With r²SCAN, we obtain for Ag4Cu3Al [#25] a cell length a of 2.849 Å, a b lattice parameter of 8.850 Å, a c-axis lattice parameter of 4.722 Å, a crystal density of 9.053 g/cc, a mean nearest-neighbour distance of 2.640 Å and a shortest Ag nearest-neighbour distance of 2.651 Å.